First-principles data

formula, symmetry, case, method, result
Zr2Nb2CN, P3m1, at the lattice parameters of Ta2Nb2CN, MS1, density of states within about 0.2 eV of the Fermi level 0.537 states/eV per atom
InGa6P4Sb3, Cm, -, r2SCAN meta-GGA, density 4.979 g/cm³; mean distance to the nearest neighbour 2.437 Å; lattice constant a 13.66 Å; lattice constant b 4.092 Å; lattice constant c 12.25 Å; β of the conventional cell 95.51 °